Calculated properties

monoclinic HfO2 by PBE => hole mass (harmonic mean over directions) 2.400 m_e
Li2GaInO4 [C2/m] by LDA (remark: doubtful) => hole mass (harmonic mean over directions) 1.259 m_e
Pb3ZrTi2O9 [Cm, #8] by PBEsol => hole mass (harmonic mean over directions) 0.526 m_e
LaScTa2O8 [Cm, #8] by r2SCAN => hole mass (harmonic mean over directions) 4.204 m_e
NaIO2F2 [Cmcm] by LDA (remark: doubtful) => hole mass (harmonic mean over directions) 2.031 m_e
Ti3GeO8 [P3m1, #156], +2% (11-20) biaxial strain, out-of-plane dimension fixed by optB88-vdW (remark: doubtful) => hole mass (harmonic mean over directions) 1.839 m_e
Ga3AlAs4 [I-42m, #121] by PBEsol => hole mass (harmonic mean over directions) 0.112 m_e
NaLiCl2 [P4/mmm, #123] by LDA => hole mass (harmonic mean over directions) 1.091 m_e
VMnP2S6 [C2, #5] by PBE (remark: doubtful) => hole mass (harmonic mean over directions) 2.690 m_e
Ba2ZrPbO6 [P4/mmm, #123], biaxially strained by -1.5% in the (001) plane by PBEsol (remark: doubtful: the gap is so narrow that the bands may be inverted) => hole mass (harmonic mean over directions) 1.387 m_e
LaBiFe2O6 [R3, #146] by PBE (remark: doubtful) => hole mass (harmonic mean over directions) 2.964 m_e
WMo3Se8 [Pmm2, #25], biaxially strained by -1.5% in the (010) plane by r2SCAN+rVV10 => hole mass (harmonic mean over directions) 1.009 m_e
Si2CO6 [C2, #5], -1.2% uniaxial deformation along [010] by LDA (remark: doubtful) => hole mass (harmonic mean over directions) 2.857 m_e
HfZrO4 [Pc, #7], biaxially strained by -1.5% in the (001) plane by PBE (remark: doubtful) => hole mass (harmonic mean over directions) 2.801 m_e
MgInAlO4 [R3m, #160], +2.4% axial strain along [0001] at fixed cross-section by PBEsol => hole mass (harmonic mean over directions) 2.485 m_e, energy relative to the unstrained cell 4.839 meV/atom, uniaxial stress, positive in tension 6.057 GPa
YSc4GaN6 [Cm, #8], biaxially strained by +0.5% in the (100) plane by r2SCAN => hole mass (harmonic mean over directions) 0.429 m_e, energy relative to the unstrained cell 0.682 meV/atom, mean in-plane stress, positive in tension 2.139 GPa